| crystal | symmetry | system | theory | remark | ionisation energy [eV] |
|---|---|---|---|---|---|
| SnSiO₄(100) slab | No. 113 | t_film = 4.5 Å | RPBE | - | 7.7 |
| InTeI | No. 14 | two-dimensional (2D) nanosheet, 2-layer stack | HSE06@PBE | - | 6.6 |
| Mg₂Br₃Cl | - | two-dimensional (2D) nanosheet | r2SCAN meta-GGA | - | 7.1 |
| 3R-MoSSe | - | two-dimensional (2D) nanosheet, 4-layer stack | DFT-LDA | doubtful | 5.8 |
| MgGeO₃(001) slab | No. 12 | t_film = 17.8 Å | DFT (PBE) | - | 7.0 |
| NaNbO₃ | - | slab cut parallel to the (10-11) plane, t ≈ 9 Å, outermost O atoms replaced with Se | DFT (PBE) | - | 6.2 |
| HfTiO₄(010) slab | No. 7 | t_film = 9.9 Å | r2SCAN meta-GGA | - | 7.6 |
| Li2GaAlO4 | C2/m | (010) surface, 4.3 Å film | DFT (PBE) | - | 5.3 |
| Sr₄Bi₂O(100) slab | No. 139 | t_film = 10.1 Å | DFT (PBE) | - | 2.8 |
| AlBN₂(010) slab | No. 8 | t_film = 5.4 Å | HSE06@PBE | - | 5.9 |
| Sn₂SSe₃ | No. 8 | two-dimensional (2D) nanosheet, thickness 1 layer | DFT-LDA | doubtful | 6.2 |
| CdO | F-43m | (110) surface, 7.2 Å film | rSCAN | - | 5.9 |